Q: What does hybrid DFT (HSE06) give for an added F atom (bonded to 1 Al at 1.83 Å and 1 Ga at 1.95 Å with an angle of 133°; 0.7 Å into the amorphous In3GaZn2O8 from the interface) at an O vacancy with added 2 F (charge 0; 0.7 Å into the amorphous In3GaZn2O8 from the interface) in a stack of amorphous In3GaZn2O8 with an amorphous Al2O3 overlayer (remark: one small model of the interface)?
A: The intrinsic-atomic-orbital (IAO) charge of F (ground state) is -0.50 e.

Task: estimate the hybrid DFT (HSE06) result for an added F atom (bonded to 1 Si at 1.60 Å; 1.1 Å into the amorphous SiO2 from the interface at the Si face (0001) of 4H-SiC) at an O vacancy with added F (charge 0; spin moment 1 μB; 1.0 Å into the amorphous SiO2 from the interface at the Si face (0001) of 4H-SiC) in a stack of SiO2 on the polar faces of 4H-SiC (remark: one small model of the interface).
Answer: intrinsic-atomic-orbital (IAO) charge of F (ground state) -0.52 e